First-principles data

With derived from G0W0 from r2SCAN (with r2SCAN's spin-orbit coupling added), we obtain for antimony sulphoiodide (C2/m, monoclinic) a computed mismatch between 2.3 eV and the gap by G0W0 with spin-orbit coupling of 0.31 eV.
With derived from G0W0 from r2SCAN (with r2SCAN's spin-orbit coupling added), we obtain for ilmenite O₃SnTi a computed mismatch between 2.3 eV and the gap by G0W0 with spin-orbit coupling of 0.55 eV.
With derived from G0W0 from r2SCAN (with r2SCAN's spin-orbit coupling added), we obtain for bismuth thiobromide (C2/m, monoclinic) a computed mismatch between 2.3 eV and the gap by G0W0 with spin-orbit coupling of 0.32 eV.